One impact of a neutral 25 eV Xe atom on clean (110)-oriented molybdenum surface (at normal incidence, aiming point 0.1 Å from the highest Mo atom, line of incidence 0.10 Å from surface Mo and 1.47 Å from Mo at a depth of 2.1 Å, substrate at 0 K) was studied in r2SCAN molecular dynamics (remark: one trajectory, not a mean), where its outgoing angle of the reflected xenon atom with respect to the surface normal equals 25 ° and its angle through which the reflected Xe projectile is deflected from its original direction equals 155 °.